DFT results

InAl3P3Sb [Pmm2], -1.5% biaxial strain in the (001) plane by GGA-PBEsol (remark: without LO-TO splitting) → highest zone-center phonon frequency 432 cm⁻¹
Pb2Sn2S3Te [No. 38] by r²SCAN+rVV10 (remark: without LO-TO splitting) → highest zone-center phonon frequency 269 cm⁻¹
Ca2MgNSb [No. 123] by WC (remark: without LO-TO splitting) → highest zone-center phonon frequency 448 cm⁻¹
CrB-type TaB, +1.5% uniaxial strain along [001], other dimensions held by HSE (remark: without LO-TO splitting) → highest zone-center phonon frequency 586 cm⁻¹
PtAg3 [Pm-3m] by GGA-PBEsol (remark: without LO-TO splitting) → highest zone-center phonon frequency 188 cm⁻¹
In3GaSbAs3 [No. 38] by PET-OMat-S (machine-learned potential) (remark: without LO-TO splitting) → highest zone-center phonon frequency 218 cm⁻¹
PtZnSi [F-43m] by PET-MAD-S 1.6 (machine-learned potential) (remark: without LO-TO splitting) → highest zone-center phonon frequency 223 cm⁻¹
In3Ga2P4Sb [R3m], +1.6% biaxial strain in the (0001) plane by r²SCAN (remark: without LO-TO splitting) → highest zone-center phonon frequency 355 cm⁻¹
Hg4SSe2Te [No. 10] by PET-MAD-S 1.6 (machine-learned potential) (remark: without LO-TO splitting) → highest zone-center phonon frequency 172 cm⁻¹
CaCo2Ge2 [No. 139] by GGA-PBEsol (remark: without LO-TO splitting) → highest zone-center phonon frequency 308 cm⁻¹
SrIr2Si2 [I4/mmm] by HSE (remark: without LO-TO splitting) → highest zone-center phonon frequency 406 cm⁻¹
BeZn4S4Te [R3m] by HSE (remark: without LO-TO splitting) → highest zone-center phonon frequency 601 cm⁻¹
FeAuNi [No. 107] by HSE (remark: without LO-TO splitting) → highest zone-center phonon frequency 234 cm⁻¹
InGaB2Sb4 [Amm2] by PET-MAD-S 1.6 (machine-learned potential) (remark: without LO-TO splitting) → highest zone-center phonon frequency 524 cm⁻¹
FeCu2Ga4 [No. 139] by HSE (remark: without LO-TO splitting) → highest zone-center phonon frequency 295 cm⁻¹
Ba2AlNbO6 [No. 225] by HSE (remark: without LO-TO splitting) → highest zone-center phonon frequency 781 cm⁻¹